Calculated properties

At the DFT (PBEsol) level, ScZrV₂P₂ (space group I4mm) shows an elastic tensor component C33 of 332.4 GPa, an elastic tensor component C44 of 103.4 GPa, a polycrystalline Poisson's ratio ν (Hill average) of 0.252, a longitudinal sound speed in the polycrystalline material of 7.392 km/s, a transverse elastic wave velocity in the polycrystal of 4.256 km/s and a θD from elastic constants of 571.4 K.

According to DFT (PBEsol), CaSn₂Se₃ (space group P-3m1) has an elastic tensor component C33 of 82.62 GPa, an elastic tensor component C44 of 46.24 GPa, a polycrystalline Poisson's ratio ν (Hill average) of 0.264, a longitudinal sound speed in the polycrystalline material of 4.201 km/s, a transverse elastic wave velocity in the polycrystal of 2.379 km/s and a θD from elastic constants of 264.3 K.

At the HSE06 hybrid DFT level, SrPd₂SnP (space group I4mm) shows an elastic tensor component C33 of 132.2 GPa, an elastic tensor component C44 of 37.24 GPa, a polycrystalline Poisson's ratio ν (Hill average) of 0.326, a longitudinal sound speed in the polycrystalline material of 4.303 km/s, a transverse elastic wave velocity in the polycrystal of 2.184 km/s and a θD from elastic constants of 266.1 K.

At the r2SCAN meta-GGA level, Pt₂CdGa (space group P4/mmm) shows an elastic tensor component C33 of 218.1 GPa, an elastic tensor component C44 of 49.08 GPa, a polycrystalline Poisson's ratio ν (Hill average) of 0.386, a longitudinal sound speed in the polycrystalline material of 3.917 km/s, a transverse elastic wave velocity in the polycrystal of 1.691 km/s and a θD from elastic constants of 226.2 K.

According to DFT (PBEsol), ZrVCu₂Ge₄ (space group P4mm) has an elastic tensor component C33 of 208.3 GPa, an elastic tensor component C44 of 96.68 GPa, a polycrystalline Poisson's ratio ν (Hill average) of 0.244, a longitudinal sound speed in the polycrystalline material of 5.678 km/s, a transverse elastic wave velocity in the polycrystal of 3.305 km/s and a θD from elastic constants of 443.6 K.

At the DFT (PBEsol) level, CaTaIr₂Al (space group I-4m2) shows an elastic tensor component C33 of 243.4 GPa, an elastic tensor component C44 of 34.98 GPa, a direction-averaged ωp of 3.582 eV, an ab-plane unscreened plasma frequency of 3.488 eV, a ħω_p,c of 3.764 eV and a product of resistivity and electron mean free path, averaged over directions of 14.51 10⁻¹⁶ Ω m².

According to HSE06 hybrid DFT, ZrAuGe₂ (space group P4/nmm) has an elastic tensor component C33 of 174.3 GPa, an elastic tensor component C44 of 64.25 GPa, a polycrystalline Poisson's ratio ν (Hill average) of 0.306, a longitudinal sound speed in the polycrystalline material of 4.502 km/s, a transverse elastic wave velocity in the polycrystal of 2.381 km/s and a θD from elastic constants of 302.2 K.

At the DFT (PBEsol) level, TaNbIr4Al6 (space group I4/mmm) shows an elastic tensor component C33 of 275.2 GPa, an elastic tensor component C44 of 139.3 GPa, a polycrystalline Poisson's ratio ν (Hill average) of 0.269, a longitudinal sound speed in the polycrystalline material of 5.544 km/s, a transverse elastic wave velocity in the polycrystal of 3.116 km/s and a θD from elastic constants of 424.7 K.

According to HSE06 hybrid DFT, BaAg3Ge (space group I4mm) has an elastic tensor component C33 of 79.54 GPa, an elastic tensor component C44 of 17.22 GPa, a polycrystalline Poisson's ratio ν (Hill average) of 0.334, a longitudinal sound speed in the polycrystalline material of 3.283 km/s, a transverse elastic wave velocity in the polycrystal of 1.639 km/s and a θD from elastic constants of 188.8 K.

At the HSE06 hybrid DFT level, HfMo₅Ga₂ (space group P-4m2) shows an elastic tensor component C33 of 395.6 GPa, an elastic tensor component C44 of 64.62 GPa, a polycrystalline Poisson's ratio ν (Hill average) of 0.310, a longitudinal sound speed in the polycrystalline material of 5.738 km/s, a transverse elastic wave velocity in the polycrystal of 3.012 km/s and a θD from elastic constants of 401.2 K.

At the r2SCAN+rVV10 level, Hf₂PtSe₄Te₂ (space group P3m1) shows an elastic tensor component C33 of 32.84 GPa, an elastic tensor component C44 of 11.86 GPa and a polycrystalline Poisson's ratio ν (Hill average) of 0.228.

At the HSE06 hybrid DFT level, LuIrSi₃ (space group I4mm) shows an elastic tensor component C33 of 271.8 GPa, an elastic tensor component C44 of 63.38 GPa, a polycrystalline Poisson's ratio ν (Hill average) of 0.304, a longitudinal sound speed in the polycrystalline material of 5.099 km/s, a transverse elastic wave velocity in the polycrystal of 2.703 km/s and a θD from elastic constants of 352.5 K.

At the PBEsol+SOC level, ThOsH₆ (space group R-3m) shows an elastic tensor component C33 of 151.8 GPa, an elastic tensor component C44 of 53.81 GPa, a polycrystalline Poisson's ratio ν (Hill average) of 0.256, a longitudinal sound speed in the polycrystalline material of 4.275 km/s, a transverse elastic wave velocity in the polycrystal of 2.449 km/s and a θD from elastic constants of 399.9 K.

According to DFT (PBEsol), Rb₂CsNbO₄ (space group I-42m) has an elastic tensor component C33 of 26.49 GPa, an elastic tensor component C44 of 12.38 GPa, a polycrystalline Poisson's ratio ν (Hill average) of 0.381, a longitudinal sound speed in the polycrystalline material of 3.130 km/s, a transverse elastic wave velocity in the polycrystal of 1.372 km/s and a θD from elastic constants of 158.8 K.

According to DFT (PBEsol), Ca2Zn2GeSn (space group P-6m2) has an elastic tensor component C33 of 39.98 GPa, an elastic tensor component C44 of 40.44 GPa, a polycrystalline Poisson's ratio ν (Hill average) of 0.203, a longitudinal sound speed in the polycrystalline material of 4.350 km/s, a transverse elastic wave velocity in the polycrystal of 2.655 km/s and a θD from elastic constants of 310.3 K.

At the HSE06 hybrid DFT level, TiNi₂Si₂ (space group I4/mmm) shows an elastic tensor component C33 of 313.1 GPa, an elastic tensor component C44 of 78.50 GPa, a polycrystalline Poisson's ratio ν (Hill average) of 0.347, a longitudinal sound speed in the polycrystalline material of 6.763 km/s, a transverse elastic wave velocity in the polycrystal of 3.272 km/s and a θD from elastic constants of 470.1 K.

According to r2SCAN meta-GGA, SrCo₂In₂ (space group I4/mmm) has an elastic tensor component C33 of 129.0 GPa, an elastic tensor component C44 of 44.08 GPa, a polycrystalline Poisson's ratio ν (Hill average) of 0.311, a longitudinal sound speed in the polycrystalline material of 4.277 km/s, a transverse elastic wave velocity in the polycrystal of 2.239 km/s and a θD from elastic constants of 273.1 K.

According to r2SCAN meta-GGA, Ba₂TlNbO₆ (space group I4/m) has an elastic tensor component C33 of 226.0 GPa, an elastic tensor component C44 of 25.83 GPa, a polycrystalline Poisson's ratio ν (Hill average) of 0.361, a longitudinal sound speed in the polycrystalline material of 5.161 km/s, a transverse elastic wave velocity in the polycrystal of 2.408 km/s and a θD from elastic constants of 327.7 K.

According to rVV10, Nb₂CSe₂ (space group R-3m) has an elastic tensor component C33 of 59.78 GPa, an elastic tensor component C44 of 10.87 GPa and a polycrystalline Poisson's ratio ν (Hill average) of 0.271.

At the HSE12 level, In₄GeS₃ (space group I4/mmm) shows an elastic tensor component C33 of 129.6 GPa, an elastic tensor component C44 of 33.24 GPa, a polycrystalline Poisson's ratio ν (Hill average) of 0.275, a longitudinal sound speed in the polycrystalline material of 4.448 km/s, a transverse elastic wave velocity in the polycrystal of 2.477 km/s and a θD from elastic constants of 293.2 K.

According to DFT-LDA, Mg3BN3 (space group P4/mmm) (at 10 GPa) has an elastic tensor component C33 of 341.0 GPa, an elastic tensor component C44 of 3.14 GPa and a polycrystalline Poisson's ratio ν (Hill average) of 0.386.

At the DFT (PBEsol) level, FrLuSe₂ (space group P6₃/mmc) shows an elastic tensor component C33 of 84.35 GPa, an elastic tensor component C44 of 24.32 GPa, a polycrystalline Poisson's ratio ν (Hill average) of 0.250, a longitudinal sound speed in the polycrystalline material of 3.097 km/s, a transverse elastic wave velocity in the polycrystal of 1.789 km/s and a θD from elastic constants of 188.8 K.

At the r2SCAN meta-GGA level, Ga₃AsSb₂ (space group P3m1) shows an elastic tensor component C33 of 122.9 GPa, an elastic tensor component C44 of 33.35 GPa, a polycrystalline Poisson's ratio ν (Hill average) of 0.236, a hardness (Vickers, empirical estimate) of 5.589 GPa, a longitudinal sound speed in the polycrystalline material of 4.439 km/s and a transverse elastic wave velocity in the polycrystal of 2.608 km/s.

At the DFT (PBEsol) level, RbIF₆ (space group R-3) shows an elastic tensor component C33 of 22.05 GPa, an elastic tensor component C44 of 4.48 GPa, a polycrystalline Poisson's ratio ν (Hill average) of 0.249, a longitudinal sound speed in the polycrystalline material of 2.243 km/s, a transverse elastic wave velocity in the polycrystal of 1.296 km/s and a θD from elastic constants of 164.3 K.